## thermal ALD of Cu on Cu(111) from [Cu(iPr-amd)]2, then Al(CH3)3, doses: 10 Pa for 2 s then 100 Pa for 10 s, with 5 s purges, iPr-amd: N,N'-diisopropylacetamidinate
a mean-field microkinetic model on r2SCAN+rVV10//rev-vdW-DF2 (worse than guessing on published processes) results
remark: this model missed its lab check; the precursor already loosens a ligand as it lands; the model has no sink for the precursor's carbon, so any that stays limits growth; unlimited, CVD-like growth from an endless supply of gas
net growth per cycle (GPC) of Cu at 100 °C: 6.0 atoms/nm²